Computed values

## CePdCd (space group P-62m)
DFT (r2SCAN) results
log moment slope with log volume: 0.74
hydrostatic bulk modulus: 74.6 GPa

## Hf2Ir5Ge (space group #55)
DFT (r2SCAN) results
calculated band gap: 0.00 eV

## NaFe2Mo3O12 (space group #2)
r2SCAN+U results
energy of formation: -1.92 eV per atom

## RbAg2HfBr8 (space group #2)
r2SCAN+rVV10 results
nearest neighbours (Ag–Br): 2.58 Å
nearest neighbours (Hf–Br): 2.59 Å
nearest neighbours (Rb–Br): 3.39 Å

## Al2Cr4Se9 (space group #165)
DFT (r2SCAN) results
electron density of states mass: 0.56 m_e
effective density of conduction states at 300 K: 1.1e+19 per cm³
distance to the next conduction band of its spin: 0.19 eV
distance to the conduction bottom of the other spin: 0.78 eV
hole mass: 0.54 m_e
hole density of states mass: 0.34 m_e

## Eu2Os3B5 (space group C2)
DFT (r2SCAN) results
bulk modulus: 164 GPa

## Na2ZnU2(C2O4)6·4H2O (space group #2)
hybrid DFT (HSE06) results
sizes of the largest moments within atomic spheres (U): 1.75 μB

## Fe7Pt (space group Im-3m)
DFT (r2SCAN) results
states at the Fermi level: 0.33 per eV per atom

## La2PN (space group P2/c)
DFT (r2SCAN) results
shear modulus: 36.0 GPa
Young's modulus: 88.7 GPa
Poisson ratio: 0.23
density: 5.45 g/cm³
hydrostatic bulk modulus: 54.0 GPa
universal anisotropy index: 0.74

## RaCa2In6O12 (space group #174)
DFT (r2SCAN) results
electron density of states mass: 0.26 m_e
effective density of conduction states at 300 K: 3.3e+18 per cm³
distance to the next conduction band: 1.59 eV
hole mass: 6.1 m_e
hole density of states mass: 16 m_e
effective density of valence states at 300 K: 1.6e+21 per cm³

## TlNpVO6 (space group #5)
r2SCAN+U results
site moments (Np): 0.81 μB

## La4PtAsTe2 (space group #10)
r2SCAN+rVV10 results
electrons per atom (filled shells, La 5d): 2.1
electrons per atom (filled shells, La 4f): 0.2
band centre from the Fermi level (filled shells, La 4f): -2.40 eV
electrons per atom (filled shells, Pt 5d): 8.9
band centre from the Fermi level (filled shells, Pt 5d): -3.54 eV
electrons per atom (filled shells, As 4s): 1.5

## NiPtZn6 (space group Fmmm)
DFT (r2SCAN) results
absorption of a small sphere in water (400 to 700 nm): 16 μm²/μm³
absorption of a small sphere in water (700 to 1350 nm): 3.2 μm²/μm³

## Ti6Al2O (space group #164)
DFT (r2SCAN) results
absorption of a small sphere in water (400 to 700 nm): 15 μm²/μm³
absorption of a small sphere in water (700 to 1350 nm): 4.7 μm²/μm³

## BaNiIrGa (space group #160)
DFT (r2SCAN) results
states at the Fermi level: 0.67 per eV per atom

## LaBi2Cu2O4Te2 (space group #139)
r2SCAN+rVV10 results
remark: metallic, and in good metals electrons carry most of the heat
bulk over shear modulus: 1.94
longitudinal sound speed: 3.74 km/s
transverse sound speed: 2.07 km/s
mean sound speed: 2.30 km/s
Debye temperature: 257 K
minimum lattice thermal conductivity: 0.62 W/(m K)